{"formula": "Ag3In2BiO6", "sg": "#12", "xc": "r2SCAN", "remark": "doubtful: the cell and its end members may not have kept one structure", "energy of mixing from AgInO2 and AgBiO2 in the R-3m structure [meV/atom]": -5.158}